Calculated properties

| Crystal | Space group | System | Method | Remark | Result | expt. |
|---|---|---|---|---|---|---|
| CdSSe₂Zn₂ | I-4m2, no. 119 | (100) face, 6.0 Å thin film | r²SCAN+D4 | - | specific surface energy 0.55 J/m² | - |
| As₅Ga₃In₃P | Cm, no. 8 | Ge_Ga (site 2 of 3), dopant: Ge, 11.1% | r2SCAN | - | cell length a 15.37 Å; b 4.151 Å; c 9.879 Å | - |
| AuNiPt₄ | P4/mmm, no. 123 | (101) face, 10.7 Å thin film | WC | - | density of states within about 0.2 eV of the Fermi energy 1.389 states/eV per atom; electron spin polarization in an energy window around EF -33.46 %; largest local spin magnetic moment μ_spin 0.953 Bohr magnetons | - |
| BaIrO₄PtS₂ | C2, no. 5 | - | LDA | - | density of states within about 0.4 eV of the Fermi energy 0.740 states/eV per atom; electron spin polarization in an energy window around EF -1.70 %; largest local spin magnetic moment μ_spin 0.514 Bohr magnetons | - |
| hexagonal AgNiO₂ | P6₃/mmc, no. 194 | Cd_Ag, 1 out of 8 | HSE06 | doubtful: it includes the strain energy of another functional's geometry | substitution energy E_sub -1.20 eV | - |
| PdRh | P3m1, no. 156 | (11-20) face, 9.5 Å thin film | PBEsol | - | electron work function 4.91 eV | - |
| Cd2Si2SbPAs2 | C2 | - | TASK | - | hole conductivity effective mass (directional harmonic mean) 0.197 m_0 | - |
| Au₂PdSn₄ | C2/m, no. 12 | (110) face, 11.7 Å thin film | r2SCAN | - | average nearest-neighbor distance 2.703 Å; vertical distance between the film's topmost and bottommost nuclei 10.61 Å; minimum interatomic distance 2.672 Å | - |
| Sc3PtAu2In3 | P31m | Cd substituting for Au, 1 in 6 | PBEsol | - | density of states within about 0.4 eV of the Fermi energy 0.470 states/eV per atom | - |
| CaNbO₃ | R3c, no. 161 | - | HSE06 | - | theoretical bandgap 0.00 eV | - |
| La₆P₅S | C2/m, no. 12 | neutral V_P (site 2 of 3), 36-atom simulation cell, with respect to the elemental phases | PET-MAD-S 1.6 (machine-learned potential) | - | E_f 3.96 eV | - |
| AlSb | P4₂/mnm, no. 136 | - | LAK | - | hole conductivity effective mass (directional harmonic mean) 0.283 m_0 | AlSb (F-43m): hole mass 0.39 m_e |
| AsCa₂I | R-3m, no. 166 | (11-20) face, 8.7 Å thin film | r2SCAN | - | specific surface energy 0.73 J/m² | - |
| Br₄Cu₂Zn | I-42m, no. 121 | (101) face, 5.0 Å thin film | HSE06 | - | specific surface energy 0.07 J/m² | - |
| BaFe2Se4 | I4/m | (101) surface, 12.9 Å film | vdW-DF-cx | not the ground state; doubtful: it includes the strain energy of another functional's geometry | specific surface energy 0.99 J/m² | - |
| MnSe₄Ti | C2/m, no. 12 | nanosheet, layer count 1 | r²SCAN+rVV10 | - | cleavage energy Ecl 0.33 J/m² | - |
| Mo₃Se₈Ta | Pm, no. 6 | Bi_Mo (site 3 of 3), 1 out of 6 | r2SCAN | doubtful: it includes the strain energy of another functional's geometry | substitution energy E_sub 3.96 eV | - |
| Al₂As₅In₄Sb | P3m1, no. 156 | neutral Sbᵢ, 36-atom simulation cell, with respect to the elemental phases | MACE-MPA-0+D3(BJ) (machine-learned potential) | doubtful: the cell, or its vacuum, may be too small for this result | E_f 1.53 eV | - |
| Al₃Ir₂NiY₃ | P31m, no. 157 | neutral V_Y, 27-atom simulation cell, with respect to the elemental phases | r2SCAN | - | E_f 3.86 eV | - |
| Co₅Fe | P-3m1, no. 164 | (10-10) face, 6.8 Å thin film | HSE06 | doubtful: the cells may differ in a second way, such as a distortion that only some of them made, so their differences needn't come from the stated change | net magnetization 2.04 μ_B/atom | - |
| HKO | P2₁/c, no. 14 | (010) face, 7.9 Å thin film | MACE-MPA-0+D3(BJ) (machine-learned potential) | - | specific surface energy 0.48 J/m² | - |
| Cd₄S₃Se₂Zn | Cm, no. 8 | neutral V_Se (next to 4 Cd), 30-atom simulation cell, with respect to the elemental phases | LDA | doubtful: it includes the strain energy of another functional's geometry | E_f 2.87 eV | - |
| Cu₂O₄ScY | P-3m1, no. 164 | (11-20) face, 8.4 Å thin film | HISS | - | theoretical bandgap 3.86 eV | - |
| Au₂InSb | Pmmn, no. 59 | (100) face, 6.6 Å thin film | LDA | - | electron work function 4.70 eV | - |
| FeZr | Pm-3m, no. 221 | neutral V_Fe, supercell of 32 atoms | r2SCAN | doubtful | net spin magnetisation per cell 9.43 Bohr magnetons | - |
| CaPtSn | P-62m, no. 189 | (10-10) face, 19.1 Å thin film | r²SCAN+SOC | doubtful: it includes the strain energy of another functional's geometry | specific surface energy 1.01 J/m² | - |
| RbNiC2N2Cl | I4/mmm | neutral Cl-on-N antisite, 28-atom cell, from the pure elements | OFR2 | doubtful: it includes the strain energy of another functional's geometry | E_f 4.89 eV | - |
| AgF₆SnTl | P312, no. 149 | neutral Liᵢ, supercell of 27 atoms | r2SCAN | - | largest displacement of a host atom 2.799 Å | - |
| CdHfO₃ | R-3, no. 148 | - | MACE-MPA-0 (machine-learned potential) | - | atomic volume 13.5 Å3/atom | - |
| Ba₄I₂STe | Cmmm, no. 65 | - | SG4 | - | density of states within about 0.4 eV of the Fermi energy 0.414 states/eV per atom | - |
| Sb2SSeTe | C2/m | - | rVV10 | without LO-TO splitting | maximum zone-center phonon frequency (no LO-TO splitting) 195 cm⁻¹ | - |
| SrMg2Ir4Si4 | I-42m | neutral Ir vacancy, 33-atom cell, from the pure elements | r2SCAN | doubtful: it includes the strain energy of another functional's geometry | E_f 2.59 eV | - |